{"formula": "ordered MoS1.5Se0.5", "sg": "P3m1", "xc": "r2SCAN meta-GGA", "remark": "doubtful: it includes the strain energy of another functional's geometry", "ΔH_f [eV per atom]": -0.92}
{"formula": "ZnNiO2", "sg": "R-3m", "xc": "DFT (PBEsol)", "ΔH_f [eV per atom]": -0.98}
{"formula": "Zn2CrNi3O8", "sg": "R-3m", "xc": "PBE+U", "ΔH_f [eV per atom]": -1.51}
{"formula": "FeAuGa2", "sg": "P4/mmm", "xc": "SCAN", "remark": "doubtful: it includes the strain energy of another functional's geometry", "ΔH_f [eV per atom]": 0.01}